First-principles data

Compound  Symmetry  Case  Functional  Remark  Surface energy per unit area [J m-2]
Ca16TiGe15O48(10-1) surface  P-1  -  r²SCAN  -  1.34
Tm3Mg2Al  P4/mmm  (100) surface  r²SCAN  -  1.23
Rb3Mg2Br7(100) surface  I4/mmm  -  r²SCAN+rVV10  -  0.27
NbNiGe  Pnma  (013) surface, no spin  r²SCAN  -  2.19
HfTa2C(100) surface  Cmmm  -  r²SCAN+rVV10  -  2.65
Ca3Ga2O6(100) surface  I4/mmm  -  r²SCAN  -  0.99
ThHf2N3(10-12) surface  P-3m1  -  r²SCAN  -  1.56
Cr3Si-type trimolybdenum silicide(321) surface  -  -  GGA-PBEsol  -  3.11
Co3Ru4  R-3m  (21-37) surface  r²SCAN  -  2.29
Er2Zr3Sn4(30-34) surface  P63/mcm  -  r²SCAN  -  1.14
W2Si(012) surface  Fddd  -  GGA-PBEsol  -  2.92
Ca5Sb2Te2(110) surface  Cmce  -  r²SCAN+rVV10  perhaps lowered by a distortion  0.73
RuIn3Al8Sb12(01-1) surface  P1  -  r²SCAN+rVV10  may be polar  0.77
Pt15AlSn4(112) surface  P4/mmm  -  r²SCAN  -  1.67
AuSi(015) surface  Imma  -  r²SCAN  perhaps lowered by a distortion  0.31
Ca3Ni2Ga9(010) surface  Immm  without spin polarization  r²SCAN+rVV10  -  1.12
Rh3Sn2(0001) surface  P-3m1  -  r²SCAN  -  1.23
Ti2NbPd(210) surface  Fm-3m  -  r²SCAN  -  2.20
Ru2NbSi  Fm-3m  (110) surface  r²SCAN  -  1.42
Bi4SnS7(10-10) surface  P-3m1  -  r²SCAN+rVV10  perhaps lowered by a distortion  0.37
CaPt3  Pm-3m  (210) surface  r²SCAN  -  1.25
MgPdSi  P63/mmc  (11-24) surface  r²SCAN  perhaps lowered by a distortion  0.83
Zn4Se3S(11-20) surface  R3m  -  r²SCAN  -  0.43
Ta3Nb2Ge4  P21/c  (11-3) surface  r²SCAN  -  1.63